{"formula": "NiAs-type PV", "case": "(10-10) face, 13.6 Å thick film", "xc": "PBEsol", "computed energy gap [eV]": 0.00}